crystal  space group  method  elastic constant (C11) [GPa]  elastic constant (C12) [GPa]  elastic constant (C13) [GPa]  elastic constant (C33) [GPa]  elastic constant (C44) [GPa]  elastic constant (C14) [GPa]
La2Pd6As  R-3m  r²SCAN  161  94.0  102  167  29.2  0.3